HSE06 gives Ag2Ba5O14P2Te [R-3m, No. 166] a computed band gap of 3.47 eV.
PBEsol gives CO2Sc3 [C2/m, No. 12] a density of 4.37 g/cm³, an energy above competing phases of 16 meV/atom and a states at Fermi level of 0.23 per eV per atom.
r²SCAN+rVV10 predicts that AlGaLi2S5Zn [C2, No. 5] has an energy above competing phases of 18 meV/atom.
r2SCAN gives Au2Rh3Sc [P-3m1, No. 164] a magnetic moment of 0.00 μB/atom.